Calculated properties

DFT-r2SCAN gives lithium diffusion via vacancies in Ti2CN [I4_1/amd] (atomically ordered alloy, impurity substituting for titanium and paired with a vacant titanium site) a Bader charge of Li (in the lowest state) of 0.88 e, a magnetic moment of Li (in the lowest state) of 0 μB, a relaxation volume (in the lowest state) of -2.5 Å³, a shortest Li-C distance (in the lowest state) of 2.18 Å and a shortest Li-N distance (in the lowest state) of 2.18 Å.

DFT-r2SCAN gives lithium diffusion via vacancies in OsAl [Pm-3m] (substitutional on the Os site, paired with V_Os) a Bader charge of Li (in the lowest state) of 0.83 e, a magnetic moment of Li (in the lowest state) of 0 μB, a relaxation volume (in the lowest state) of 0.6 Å³, a shortest Li-Al distance (in the lowest state) of 2.62 Å and a shortest Li-Os distance (in the lowest state) of 2.96 Å.

DFT-r2SCAN predicts that the lithium-carbon pair (Li_i–C_O) in monoclinic HfO2 [P2_1/c] (charge +1, on the O site with 4 Hf at 2.14 to 2.25 Å, atom: Li with 5 O at 1.86 to 2.40 Å, 1 C at 2.26 Å and 5 Hf at 2.59 to 2.81 Å, part of the defect) has a Bader charge of Li (ground state) of 0.83 e.

DFT-r2SCAN predicts that a lithium interstitial in HfC [Fm-3m] has a Bader charge of Li of 0.77 e, a magnetic moment of Li of 0 μB, a relaxation volume of 8.0 Å³, a shortest Li-C distance of 1.99 Å and a shortest Li-Hf distance of 2.19 Å.

DFT-r2SCAN gives a lithium interstitial in HfB2 [P6/mmm] a Bader charge of Li of 0.75 e, a magnetic moment of Li of 0 μB, a relaxation volume of 9.5 Å³, a shortest Li-B distance of 1.87 Å and a shortest Li-Hf distance of 2.02 Å.

DFT-r2SCAN gives Li migration by the vacancy mechanism in Ni2Al3 [P-3m1] (on Al's site, paired with a vacancy of Al) a Bader charge of Li (at the transition state) of 0.83 e, a magnetic moment of Li (at the transition state) of 0 μB, a relaxation volume (at the transition state) of -1.9 Å³, a shortest Li-Ni distance (at the transition state) of 2.46 Å and a shortest Li-Al distance (at the transition state) of 2.67 Å.

DFT-r2SCAN gives the lithium-aluminum pair (Li_Mg–Al_Mg) in MgO (charge 0, atom: Li with 6 O at 2.13 to 2.18 Å, part of the defect) a Bader charge of Li (ground state) of 0.86 e.

DFT-r2SCAN predicts that a substitutional lithium impurity at the aluminum site in Ru2Al3 [I4/mmm] (most favorable crystallographically distinct site) has a Bader charge of Li of 0.83 e, a magnetic moment of Li of 0 μB, a relaxation volume of -2.0 Å³, a shortest Li-Ru distance of 2.56 Å and a shortest Li-Al distance of 2.63 Å.

DFT-r2SCAN predicts that lithium diffusion via vacancies in W2C [P-31m] (substitutional on the W site, paired with V_W) has a Bader charge of Li (in the lowest state) of 0.86 e, a magnetic moment of Li (in the lowest state) of 0 μB, a relaxation volume (in the lowest state) of -6.4 Å³ and a shortest Li-C distance (in the lowest state) of 2.05 Å.

DFT-r2SCAN gives lithium diffusion via vacancies in TiSi [Pnma] (on the Si site, paired with a V_Si, axes b < c < a) a Bader charge of Li (at the transition state) of 0.82 e, a magnetic moment of Li (at the transition state) of 0.01 μB, a relaxation volume (at the transition state) of 0.8 Å³, a shortest Li-Si distance (at the transition state) of 2.34 Å and a shortest Li-Ti distance (at the transition state) of 2.61 Å.

DFT-r2SCAN predicts that interstitially incorporated Li in amorphous TaC (starting positions at the largest voids, after relaxation, mean over sites) (remark: a learned potential made the glass) has a Bader charge of Li (at rest) of 0.85 e, a Bader volume of Li (at rest) of 2.9 Å³, a magnetic moment of Li (at rest) of 0 μB and a distance from Li to its nearest atom (at rest) of 2.05 Å.